With RPBE on r²SCAN geometries, we obtain for vacancy-assisted Ti migration in NbAl₃ [I4/mmm] (substitutional on the Al site, paired with an Al vacancy, chemical potentials limited by the elemental phases or spontaneous vacancy formation, competing compounds neglected) (remark: the same calculation in r2SCAN missed its lab check; an upper bound; diffusion in real samples may be far faster) an activation energy of diffusion with equilibrium vacancies, Nb-rich of 2.54 eV and an activation energy of diffusion with equilibrium vacancies, Al-rich of 3.09 eV. With optB86b-vdW on r²SCAN geometries, we obtain for Li migration by the vacancy mechanism in Ti2CN [I41/amd] (an ordered alloy, on Ti's site, paired with a vacancy of Ti) (remark: the same calculation in r2SCAN missed its lab check; diffusion in real samples may be far faster) a diffusion activation energy at the equilibrium vacancy concentration, bulk Ti reference of 9.69 eV. With PBEsol on r²SCAN geometries, we obtain for vacancy-assisted K migration in Ag [Fm-3m] (occupying the Ag lattice site, associated with a missing Ag atom) (remark: the same calculation in r2SCAN missed its lab check on differences between solutes) a diffusion activation energy at the equilibrium vacancy concentration of 1.29 eV and an activation energy of diffusion at a fixed vacancy concentration of 0.30 eV. Calculations on vacancy-assisted Sc migration in RuSi [Pm-3m] (substitutional on the Ru site, paired with a Ru vacancy, chemical potentials limited by the elemental phases or spontaneous vacancy formation, competing compounds neglected) with RPBE on r²SCAN geometries (remark: the same calculation in r2SCAN missed its lab check; may not be converged with the cell's size; an upper bound; diffusion in real samples may be far faster) yield an activation energy of diffusion with equilibrium vacancies, Ru-rich of 4.06 eV and an activation energy of diffusion with equilibrium vacancies, Si-rich of 3.59 eV. With r²SCAN, we obtain for vacancy-assisted Pd migration in W₂C [P-31m] (substitutional on the W site, paired with a W vacancy, chemical potentials limited by the elemental phases or spontaneous vacancy formation, competing compounds neglected) (remark: this method missed its lab check; diffusion in real samples may be far faster) an activation energy of diffusion with equilibrium vacancies, W-rich of 4.18 eV and an activation energy of diffusion with equilibrium vacancies, C-rich of 4.14 eV. With RPBE on r²SCAN geometries, we obtain for vacancy-assisted vanadium migration in RuAl [Pm-3m] (substitutional on the Al site, paired with an Al vacancy, chemical potentials limited by the elemental phases or spontaneous vacancy formation, competing compounds neglected) (remark: the same calculation in r2SCAN missed its lab check; a lower, disordered structure isn't counted; a lower path may be missing; the vacancy wasn't relaxed in its final electronic state; diffusion in real samples may be far faster) an activation energy of diffusion with equilibrium vacancies, Ru-rich of 5.59 eV and an activation energy of diffusion with equilibrium vacancies, Al-rich of 6.85 eV. With r²SCAN, we obtain for vacancy-assisted Sb migration in CoSi₂ [Fm-3m] (substitutional on the Si site, paired with a Si vacancy, chemical potentials limited by the elemental phases or spontaneous vacancy formation, competing compounds neglected) (remark: this method missed its lab check; an upper bound; diffusion in real samples may be far faster) an activation energy of diffusion with equilibrium vacancies, Co-rich of 3.21 eV and an activation energy of diffusion with equilibrium vacancies, Si-rich of 3.83 eV. With RPBE on r²SCAN geometries, we obtain for Ga migration by the vacancy mechanism in Ti2AlN [P63/mmc] (on Al's site, paired with a vacancy of Al) (remark: the same calculation in r2SCAN missed its lab check; diffusion in real samples may be far faster) a diffusion activation energy at the equilibrium vacancy concentration, bulk Al reference of 3.58 eV. With RPBE on r²SCAN geometries, we obtain for Y migration by the vacancy mechanism in NbN [P-6m2] (on Nb's site, paired with a vacancy of Nb, rich limits set by the pure elements or spontaneous vacancies, ignoring other compounds) (remark: the same calculation in r2SCAN missed its lab check; diffusion in real samples may be far faster) an activation energy of diffusion with equilibrium vacancies, Nb-rich of 5.29 eV and an activation energy of diffusion with equilibrium vacancies, N-rich of 3.38 eV. With RPBE on r²SCAN geometries, we obtain for vacancy-assisted Y migration in Mo₃Si [Pm-3n] (substitutional on the Mo site, paired with a Mo vacancy, chemical potentials limited by the elemental phases or spontaneous vacancy formation, competing compounds neglected) (remark: the same calculation in r2SCAN missed its lab check; diffusion in real samples may be far faster) an activation energy of diffusion with equilibrium vacancies, Mo-rich of 4.50 eV and an activation energy of diffusion with equilibrium vacancies, Si-rich of 4.09 eV. With PBEsol on r²SCAN geometries, we obtain for vacancy-assisted Ir migration in NiAl [Pm-3m] (Ir on an Al site next to an Al vacancy, the lowest-energy complex having Ir shifted to Ni's site, μ limits set by elemental references or spontaneous vacancies, other phases excluded) (remark: the same calculation in r2SCAN missed its lab check; a lower, disordered structure isn't counted; an upper bound; diffusion in real samples may be far faster) an activation energy of diffusion with equilibrium vacancies, Ni-rich of 2.77 eV and an activation energy of diffusion with equilibrium vacancies, Al-rich of 3.88 eV. With RPBE on r²SCAN geometries, we obtain for Os migration by the vacancy mechanism in V2AlC [P63/mmc] (on Al's site, paired with a vacancy of Al) (remark: the same calculation in r2SCAN missed its lab check; diffusion in real samples may be far faster) a diffusion activation energy at the equilibrium vacancy concentration, bulk Al reference of 3.93 eV. Calculations on La migration by the vacancy mechanism in TiSi2 [Cmcm] (on Si's site, paired with a vacancy of Si, axes a < c < b, rich limits set by the pure elements or spontaneous vacancies, ignoring other compounds) with PBEsol on r²SCAN geometries (remark: the same calculation in r2SCAN missed its lab check; diffusion in real samples may be far faster) yield an activation energy of diffusion with equilibrium vacancies, Ti-rich of 0.17 eV and an activation energy of diffusion with equilibrium vacancies, Si-rich of 1.18 eV. With optB86b-vdW on r²SCAN geometries, we obtain for vacancy-assisted Y migration in TiAl₃ [I4/mmm] (substitutional on the Al site, paired with an Al vacancy, chemical potentials limited by the elemental phases or spontaneous vacancy formation, competing compounds neglected) (remark: the same calculation in r2SCAN missed its lab check; diffusion in real samples may be far faster) an activation energy of diffusion with equilibrium vacancies, Ti-rich of 2.82 eV and an activation energy of diffusion with equilibrium vacancies, Al-rich of 3.36 eV. Calculations on vacancy-assisted vanadium migration in ScAl [Pm-3m] (substitutional on the Al site, paired with an Al vacancy, chemical potentials limited by the elemental phases or spontaneous vacancy formation, competing compounds neglected) with RPBE on r²SCAN geometries (remark: the same calculation in r2SCAN missed its lab check; the whole cell distorts, so it may depend on the cell's size; an upper bound; diffusion in real samples may be far faster) yield an activation energy of diffusion with equilibrium vacancies, Sc-rich of 2.98 eV and an activation energy of diffusion with equilibrium vacancies, Al-rich of 3.84 eV. Calculations on vacancy-assisted Nb migration in Ta₂C [P-3m1] (substitutional on the Ta site, paired with a Ta vacancy, chemical potentials limited by the elemental phases or spontaneous vacancy formation, competing compounds neglected) with RPBE on r²SCAN geometries (remark: the same calculation in r2SCAN missed its lab check; diffusion in real samples may be far faster) yield an activation energy of diffusion with equilibrium vacancies, Ta-rich of 8.17 eV and an activation energy of diffusion with equilibrium vacancies, C-rich of 7.18 eV. With PBEsol on r²SCAN geometries, we obtain for Ti migration by the vacancy mechanism in HfC [Fm-3m] (on Hf's site, paired with a vacancy of Hf, rich limits set by the pure elements or spontaneous vacancies, ignoring other compounds) (remark: the same calculation in r2SCAN missed its lab check; a lower path may be missing; diffusion in real samples may be far faster) an activation energy of diffusion with equilibrium vacancies, Hf-rich of 13.35 eV and an activation energy of diffusion with equilibrium vacancies, C-rich of 12.13 eV. With r²SCAN, we obtain for Ga migration by the vacancy mechanism in NbSi2 [P6222] (on Si's site, paired with a vacancy of Si, rich limits set by the pure elements or spontaneous vacancies, ignoring other compounds) (remark: this method missed its lab check; diffusion in real samples may be far faster) an activation energy of diffusion with equilibrium vacancies, Nb-rich of 2.33 eV and an activation energy of diffusion with equilibrium vacancies, Si-rich of 3.13 eV. With r²SCAN, we obtain for vacancy-assisted Sb migration in RhSi [Pnma] (substitutional on the Si site, paired with a Si vacancy, b < a < c setting, chemical potentials limited by the elemental phases or spontaneous vacancy formation, competing compounds neglected) (remark: this method missed its lab check; diffusion in real samples may be far faster) an activation energy of diffusion with equilibrium vacancies, Rh-rich of 2.51 eV and an activation energy of diffusion with equilibrium vacancies, Si-rich of 4.20 eV. Calculations on vacancy-assisted Co migration in NiSi₂ [Fm-3m] (Co on an Si site next to an Si vacancy, the lowest-energy complex having Co shifted to Ni's site, μ limits set by elemental references or spontaneous vacancies, other phases excluded) with PBEsol on r²SCAN geometries (remark: the same calculation in r2SCAN missed its lab check; an upper bound; diffusion in real samples may be far faster) yield an activation energy of diffusion with equilibrium vacancies, Ni-rich of 1.71 eV and an activation energy of diffusion with equilibrium vacancies, Si-rich of 2.39 eV. With r²SCAN, we obtain for vacancy-assisted Pd migration in Ru₂Al₃ [I4/mmm] (Pd on an Al site next to an Al vacancy, the lowest-energy complex having Pd shifted to Ru's site, μ limits set by elemental references or spontaneous vacancies, other phases excluded) (remark: this method missed its lab check; an upper bound; diffusion in real samples may be far faster) an activation energy of diffusion with equilibrium vacancies, Ru-rich of 2.86 eV and an activation energy of diffusion with equilibrium vacancies, Al-rich of 4.14 eV. With PBEsol on r²SCAN geometries, we obtain for vacancy-assisted Ru migration in RhAl [Pm-3m] (substitutional on the Rh site, paired with a Rh vacancy, chemical potentials limited by the elemental phases or spontaneous vacancy formation, competing compounds neglected) (remark: the same calculation in r2SCAN missed its lab check; diffusion in real samples may be far faster) an activation energy of diffusion with equilibrium vacancies, Rh-rich of 6.04 eV and an activation energy of diffusion with equilibrium vacancies, Al-rich of 4.11 eV. Calculations on vacancy-assisted Ge migration in HfN [Fm-3m] (substitutional on the Hf site, paired with a Hf vacancy, chemical potentials limited by the elemental phases or spontaneous vacancy formation, competing compounds neglected) with r²SCAN (remark: this method missed its lab check; diffusion in real samples may be far faster) yield an activation energy of diffusion with equilibrium vacancies, Hf-rich of 3.87 eV and an activation energy of diffusion with equilibrium vacancies, N-rich of 2.98 eV. With r²SCAN, we obtain for Cr migration by the vacancy mechanism in IrSi [Pnma] (on Ir's site, paired with a vacancy of Ir, axes b < a < c, rich limits set by the pure elements or spontaneous vacancies, ignoring other compounds) (remark: this method missed its lab check; diffusion in real samples may be far faster) an activation energy of diffusion with equilibrium vacancies, Ir-rich of 4.83 eV and an activation energy of diffusion with equilibrium vacancies, Si-rich of 3.37 eV.